Calculated properties

Compound; Space group; Case; Functional; Result
CdGa2SiO6; P-3m1; neutral Ga-on-Si antisite, 40-atom cell, from the pure elements; SevenNet-0 (machine-learned potential); formation energy E_f 1.48 eV
Y3Ag3Al8; C2/m; aluminum-site germanium (Ge(Al)) (5-fold site), 1 of 16 replaced; PBEsol; substitution energy E_sub 0.01 eV
CaSnBr4; C2/m; neutral native calcium interstitial (Ca(i)), 36-atom supercell; HSE06; computed energy separation between the highest filled and lowest empty states 1.680 eV
TiCoGe; P31m; cobalt-site bismuth (Bi(Co)), 1 of 9 replaced; PBEsol; "N(E) within ~0.4 eV of EF 0.778 states/eV per atom; electron spin polarization in an energy window around EF -0.50 %; total magnetization of the cell 1.916 μB; maximum site-projected spin moment 0.434 μB"